Computed values

With PBE+U, we obtain for NiMn2O2F5 (space group P-1) a total magnetic moment per atom of 0.90 μ_B/atom. With PBEsol, we obtain for CdZnZr4O (space group P-1) an electronic density of states near the Fermi level (within about 0.4 eV) of 0.802 states/eV per atom.